Al₄HfO₁₀Ti (Amm2, no. 38)
functional: PBEsol
formation energy: -3.19 eV/atom

Mg3CdHg2Se2Te4 (P1)
functional: r²SCAN
formation energy: -0.77 eV/atom

Cd₄Hg₂SSe₄Te (Cm, no. 8)
functional: optB88-vdW
formation energy: -0.43 eV/atom

LaPb₂ (I4₁/amd, no. 141)
functional: LDA
formation energy: -0.43 eV/atom
lab value: LaPb2 (phase not stated): formation enthalpy = -180.8 kJ/mol (direct isoperibol calorimetry)

K₂PtCl₄ (potassium chloroplatinite) (P4/mmm, no. 123)
functional: PBEsol
formation energy: -1.38 eV/atom
lab value: formation enthalpy = -1066.9 kJ/mol (single crystal, 298 K)

Cl₂O₄PbSb₂Sr (Amm2, no. 38)
functional: TM
formation energy: -1.88 eV/atom

HInS₂ (R3m, no. 160)
functional: r²SCAN
formation energy: -0.50 eV/atom

As₈Ga₃In₃Y₂ (P3m1, no. 156)
functional: SCAN
remark: doubtful: it includes the strain energy of another functional's geometry
formation energy: -0.50 eV/atom

Ag₆CaIn₂Sr₃ (Pm, no. 6)
functional: r²SCAN
formation energy: -0.34 eV/atom

Ta4TiVN6 (P-6)
functional: rMS-RPBEl
formation energy: -1.06 eV/atom

CdMgSc₂ (Fm3̄m, no. 225)
functional: TPSS
formation energy: -0.17 eV/atom

AuInTi (P6₃/mmc, no. 194)
functional: HSE06
formation energy: -0.28 eV/atom

RuWP2 (P63/mmc)
functional: PET-OMat-S (machine-learned potential)
formation energy: -0.42 eV/atom

AsGa₂In₂N₃ (Pmm2, no. 25)
functional: HSE06
formation energy: -0.04 eV/atom

CdPb₂S₃ (Cmcm, no. 63)
functional: PBEsol
formation energy: -0.54 eV/atom

NbCoSi (F-43m)
functional: AM05
formation energy: -0.72 eV/atom